| Compound | Symmetry | Case | Functional | Remark | Defect formation enthalpy ΔH$_{f}$ [eV] |
|---|---|---|---|---|---|
| GaAlNP | No. 160 | $\mathrm{V_{Al}}^{0}$, 28-atom supercell, elemental reference states | GGA-PBE | - | 3.17 |
| LaSi$_{2}$TaO$_{8}$ | No. 119 | $\mathrm{V_{Si}}^{0}$ (site 1 of 2), 36-atom supercell, elemental reference states | SevenNet-l3i5+D3(BJ) (machine-learned potential) | - | 10.23 |
| Sc$_{2}$CO | No. 187 | $\mathrm{Cu_{i}}^{0}$, 32-atom supercell, elemental reference states | PET-OMAD-S (machine-learned potential) | - | 0.88 |
| CdZnSeTe | No. 156 | $\mathrm{Cd_{Te}}^{0}$, 36-atom supercell, elemental reference states | PET-OMat-S (machine-learned potential) | - | 2.98 |
| pyrochlore In$_{2}$Mn$_{2}$O$_{7}$ | - | $\mathrm{V_{Mn}}^{0}$, 44-atom supercell, elemental reference states | revTPSS | doubtful: it includes the strain energy of another functional's geometry | 10.93 |
| CdInAlS4 | - | neutral S vacancy (next to 3 Cd and 1 In) in a sheet, 28-atom cell, from the pure elements | r2SCAN+D4 | doubtful: it includes the strain energy of another functional's geometry | 1.64 |
| InAlAsSb | No. 160 | $\mathrm{Al_{In}}^{0}$, 28-atom supercell, elemental reference states | RPBE | doubtful: it includes the strain energy of another functional's geometry | -0.49 |
| TiReGe | No. 157 | $\mathrm{V_{Ge}}^{0}$ (6-fold site), 27-atom supercell, elemental reference states | GGA-PBEsol | doubtful: it includes the strain energy of another functional's geometry | 3.25 |
| RbAu | No. 221 | $\mathrm{Rb_{i}}^{0}$, 32-atom host supercell, Rb-rich regime | PBE+D4 | doubtful: it includes the strain energy of another functional's geometry | 1.51 |
| TiWAl$_{6}$ | No. 12 | $\mathrm{V_{Al}}^{0}$ (next to 8 Al, 2 Ti and 2 W), 24-atom supercell, elemental reference states | PET-OMat-S (machine-learned potential) | - | 1.59 |
| CrOCl | Pmmn | neutral O interstitial, 24-atom cell, from the pure elements | optB88-vdW | doubtful: it includes the strain energy of another functional's geometry | 0.46 |
| MgCu2-type HfMo$_{2}$ | - | $\mathrm{V_{Hf}}^{0}$, 24-atom host supercell, Mo-rich regime | PET-OMat-S (machine-learned potential) | - | 4.37 |
| A15 V3Si | Pm-3n | neutral Si-on-V antisite, 32-atom cell, V-rich | r2SCAN+rVV10 | doubtful: it includes the strain energy of another functional's geometry | 1.93 |
| HfZrO4 | P21 | neutral Hf vacancy, 24-atom cell, from the pure elements | GGA-PBE | doubtful: it includes the strain energy of another functional's geometry | 16.25 |
| LaRhGe3 | Fmm2 | neutral Ge vacancy (5-fold site), under +1.2% of biaxial strain in the (110) plane (on the ordered crystal's own axes), 25-atom cell, from the pure elements | PET-OMAD-S (machine-learned potential) | - | 1.73 |
| TiTaSi4 | F222 | neutral Ta vacancy, 48-atom cell, from the pure elements | r²SCAN | - | 3.70 |
| CdZn$_{2}$Te$_{3}$ | No. 156 | $\mathrm{Zn_{Cd}}^{0}$, 24-atom supercell, elemental reference states | vdW-DF-C09 | doubtful: it includes the strain energy of another functional's geometry | -0.05 |
| WMoSTe$_{3}$ | No. 156 | $\mathrm{Cu_{i}}^{0}$, 24-atom supercell, elemental reference states | rVV10 | - | 1.31 |
| Zr2S3Se | P-3m1 | neutral Se vacancy, 36-atom cell, from the pure elements | GGA-PBE | doubtful: it includes the strain energy of another functional's geometry | 2.79 |
| chalcopyrite MgSiN$_{2}$ | - | $\mathrm{V_{Si}}^{0}$, 32-atom supercell, elemental reference states | PBE+D4 | doubtful: it includes the strain energy of another functional's geometry | 11.43 |
| SnGeS$_{2}$Se$_{2}$ | No. 12 | $\mathrm{V_{Se}}^{0}$, 36-atom supercell, elemental reference states | vdW-DF-cx | doubtful: it includes the strain energy of another functional's geometry | 1.23 |
| hexagonal Na$_{3}$Bi | No. 194 | $\mathrm{V_{Bi}}^{0}$, 24-atom host supercell, Bi-rich regime | r2SCAN+D4 | doubtful: it includes the strain energy of another functional's geometry | 1.85 |
| AlIn$_{2}$GaAs$_{2}$Sb$_{2}$ | No. 25 | $\mathrm{V_{In}}^{0}$, 32-atom supercell, elemental reference states | GGA-PBE | doubtful: it includes the strain energy of another functional's geometry | 1.57 |
| PdSeS | Pca21 | neutral Pd vacancy, 24-atom cell, from the pure elements | SevenNet-0 (machine-learned potential) | doubtful: it includes the strain energy of another functional's geometry | 1.08 |
| ordered Ge$_{0.5}$Si$_{2.5}$N$_{4}$ | No. 6 | $\mathrm{V_{Si}}^{0}$ (site 2 of 5), 28-atom supercell, elemental reference states | GGA-PBEsol | - | 11.83 |
| LiSr$_{3}$SbO$_{6}$ | No. 167 | $\mathrm{Li_{Sr}}^{0}$, 44-atom supercell, elemental reference states | r²SCAN | doubtful: it includes the strain energy of another functional's geometry | 4.94 |
| cubic Laves phase ScIr$_{2}$ | - | $\mathrm{V_{Ir}}^{0}$, 24-atom host supercell, Ir-rich regime | GGA-PBE | doubtful: it includes the strain energy of another functional's geometry | 1.83 |
| ScIn$_{3}$O$_{6}$ | No. 146 | $\mathrm{Sc_{In}}^{0}$ (site 2 of 3), 30-atom supercell, elemental reference states | LDA | doubtful: it includes the strain energy of another functional's geometry | -5.10 |
| Cd$_{6}$S$_{3}$Se$_{2}$Te | No. 8 | $\mathrm{V_{Cd}}^{0}$ (site 5 of 6), 36-atom supercell, elemental reference states | LDA | doubtful | 3.05 |
| YAuO$_{2}$ | No. 194 | $\mathrm{V_{O}}^{0}$, (0001) biaxial strain ε = -1.5%, 32-atom cell, relative to the pure elements | GGA-PBE | - | 3.62 |
| Ge7Si | P3m1 | neutral Ge vacancy (site 4 of 7), 32-atom cell, Si-rich | GGA-PBE | - | 2.21 |
| Sc$_{3}$Ga$_{2}$AlN$_{6}$ | No. 8 | $\mathrm{V_{Ga}}^{0}$ (site 2 of 2), 36-atom supercell, elemental reference states | rev-vdW-DF2 | doubtful: it includes the strain energy of another functional's geometry | 6.62 |